- diamond cubic Si (Fd-3m), As on Si's site next to Ge on Si's site: hybrid DFT (HSE06) binding energy (positive if they attract) (Fermi level at the valence band's top) 0.01 eV, binding energy (positive if they attract) (Fermi level at mid-gap) 0.01 eV, binding energy (positive if they attract) (Fermi level at the conduction band's bottom) 0.01 eV, binding energy (positive if they attract) (between neutral defects) 0.01 eV